Calculations on V4Cr3Ir (P4/mmm) with r2SCAN meta-GGA yield a V–Cr nearest-neighbor distance of 2.54 Å and a V–Ir nearest-neighbor distance of 2.58 Å.

Calculations on Al3 Nb12 Sn1 (Pmmm, No. 47) with r2SCAN meta-GGA yield a shortest Nb–Nb bond length of 2.49 Å, a Nb–Al nearest-neighbor distance of 2.86 Å and a Nb–Sn nearest-neighbor distance of 2.95 Å.

Calculations on Sc2Cr2Si2C (C2/m) with r2SCAN meta-GGA yield a Cr–C nearest-neighbor distance of 1.89 Å, a shortest Si–Si bond length of 2.37 Å and a Sc–C nearest-neighbor distance of 2.40 Å.

Calculations on Ga1 Si2 Ti8 (C2/m, No. 12) with r2SCAN meta-GGA yield a Ti–Si nearest-neighbor distance of 2.58 Å, a shortest Ti–Ti bond length of 2.65 Å and a Ti–Ga nearest-neighbor distance of 2.69 Å.

With r2SCAN meta-GGA, we obtain for Ga1 In1 Si2 Sr3 (Imm2, No. 44) a Ga–Si nearest-neighbor distance of 2.51 Å, an In–Ga nearest-neighbor distance of 2.63 Å, an In–Si nearest-neighbor distance of 2.64 Å, a Sr–Ga nearest-neighbor distance of 3.28 Å and a Sr–Si nearest-neighbor distance of 3.32 Å.

With r2SCAN meta-GGA, we obtain for ScCr6Ge6 (Amm2) a shortest Cr–Cr bond length of 2.52 Å, a Cr–Ge nearest-neighbor distance of 2.54 Å, a shortest Ge–Ge bond length of 2.61 Å and a Sc–Ge nearest-neighbor distance of 2.82 Å.

Calculations on Mo3 Pt1 V4 (P4/mmm, No. 123) with r2SCAN meta-GGA yield a V–Mo nearest-neighbor distance of 2.62 Å and a V–Pt nearest-neighbor distance of 2.67 Å.

With r2SCAN meta-GGA, we obtain for FePd3Sb8 (R-3) a Fe–Sb nearest-neighbor distance of 2.65 Å and a Pd–Sb nearest-neighbor distance of 2.69 Å.

With r2SCAN meta-GGA, we obtain for Au1 Ga1 Hf4 N2 (P$\bar{6}$m2, No. 187) a Hf–N nearest-neighbor distance of 2.24 Å, a Hf–Ga nearest-neighbor distance of 2.87 Å and a Hf–Au nearest-neighbor distance of 2.91 Å.

Calculations on C6 Hf1 Ta5 (C2/m, No. 12) with r2SCAN meta-GGA yield a Ta–C nearest-neighbor distance of 2.22 Å and a Hf–C nearest-neighbor distance of 2.26 Å.

Calculations on Ga1 Ni5 Zn4 (P4/mmm, No. 123) with r2SCAN meta-GGA yield a Ni–Ga nearest-neighbor distance of 2.47 Å and a Ni–Zn nearest-neighbor distance of 2.48 Å.

With r2SCAN meta-GGA, we obtain for Ag3 F12 K4 Rb1 (Im$\bar{3}$, No. 204) an Ag–F nearest-neighbor distance of 2.02 Å, a K–F nearest-neighbor distance of 2.57 Å and a Rb–F nearest-neighbor distance of 3.35 Å.

Calculations on C14H14Br2N4Pb (P2/c) with r2SCAN+rVV10 yield a C–H nearest-neighbor distance of 1.08 Å, a C–N nearest-neighbor distance of 1.29 Å, a shortest C–C bond length of 1.38 Å, a Pb–N nearest-neighbor distance of 2.67 Å and a H–Br nearest-neighbor distance of 2.75 Å.

Calculations on C$_{4}$H$_{4}$N$_{2}$O$_{3}$ (P2$_{1}$/c, No. 14) with r2SCAN+rVV10 yield a H–N nearest-neighbor distance of 1.02 Å, a C–H nearest-neighbor distance of 1.09 Å and a C–O nearest-neighbor distance of 1.22 Å.

Calculations on NaSb (P21/c) with r2SCAN+rVV10 yield a shortest Sb–Sb bond length of 2.85 Å and a Na–Sb nearest-neighbor distance of 3.21 Å.

Calculations on Au8 Zn3 (C2/m, No. 12) with r2SCAN meta-GGA yield an Au–Zn nearest-neighbor distance of 2.66 Å.

Calculations on Al1 In1 Y2 (P4/mmm, No. 123) with r2SCAN meta-GGA yield an Y–Al nearest-neighbor distance of 3.19 Å and an Y–In nearest-neighbor distance of 3.19 Å.

Calculations on As4 Ca2 Cu1 Pd3 (P$\bar{4}$m2, No. 115) with r2SCAN meta-GGA yield a Pd–As nearest-neighbor distance of 2.45 Å, a Cu–As nearest-neighbor distance of 2.54 Å and a Ca–As nearest-neighbor distance of 3.23 Å.

Calculations on CoZn (P4/nmm) with r2SCAN meta-GGA yield a shortest Co–Co bond length of 2.35 Å and a Co–Zn nearest-neighbor distance of 2.54 Å.

Calculations on CsK2ScCl6 (R3) with r2SCAN+rVV10 yield a Sc–Cl nearest-neighbor distance of 2.50 Å, a K–Cl nearest-neighbor distance of 3.02 Å and a Cs–Cl nearest-neighbor distance of 3.29 Å.

Calculations on Cl6 K2 Np1 (C2/m, No. 12) with r2SCAN+U yield a Np–Cl nearest-neighbor distance of 2.61 Å and a K–Cl nearest-neighbor distance of 3.14 Å.

Calculations on Al1 Ga3 Sc5 (P6$_{3}$/mcm, No. 193) with r2SCAN meta-GGA yield a Sc–Ga nearest-neighbor distance of 2.79 Å, a Sc–Al nearest-neighbor distance of 2.83 Å and a shortest Sc–Sc bond length of 2.99 Å.

Calculations on ScMoMn (Imma) with r2SCAN meta-GGA yield a shortest Mo–Mo bond length of 2.54 Å, a Mo–Mn nearest-neighbor distance of 2.63 Å and a Sc–Mn nearest-neighbor distance of 3.02 Å.

With r2SCAN meta-GGA, we obtain for B4 Ir5 Ru1 (C2/m, No. 12) an Ir–B nearest-neighbor distance of 2.07 Å and a Ru–B nearest-neighbor distance of 2.21 Å.

With r2SCAN meta-GGA, we obtain for As2 Ca1 Ni3 (C2/m, No. 12) a Ni–As nearest-neighbor distance of 2.28 Å and a Ca–As nearest-neighbor distance of 2.99 Å.

Calculations on Cu2NpO4 (C2/m) with r2SCAN meta-GGA yield a Cu–O nearest-neighbor distance of 1.83 Å and a Np–O nearest-neighbor distance of 2.00 Å.

Calculations on Au2 Nb1 Ta1 (Pmma, No. 51) with r2SCAN meta-GGA yield a Ta–Au nearest-neighbor distance of 2.83 Å and a Nb–Au nearest-neighbor distance of 2.84 Å.

With r2SCAN meta-GGA, we obtain for Ga1 Mn1 Zn2 (I4/mmm, No. 139) a Mn–Ga nearest-neighbor distance of 2.64 Å and a shortest Zn–Zn bond length of 2.64 Å.

With r2SCAN meta-GGA, we obtain for P5 S1 Sc6 (C2/m, No. 12) a Sc–P nearest-neighbor distance of 2.62 Å and a Sc–S nearest-neighbor distance of 2.68 Å.

With r2SCAN meta-GGA, we obtain for Mo1 Rh1 V2 (P4/mmm, No. 123) a V–Mo nearest-neighbor distance of 2.60 Å and a V–Rh nearest-neighbor distance of 2.66 Å.

Calculations on Rb3Pb2PuS6 (C2/m) with r2SCAN+rVV10 yield a Pu–S nearest-neighbor distance of 2.65 Å, a Pb–S nearest-neighbor distance of 2.95 Å and a Rb–S nearest-neighbor distance of 3.25 Å.

Calculations on Cl2 F2 Pu1 (Cmmm, No. 65) with r2SCAN+rVV10 yield a Pu–F nearest-neighbor distance of 2.03 Å and a Pu–Cl nearest-neighbor distance of 2.69 Å.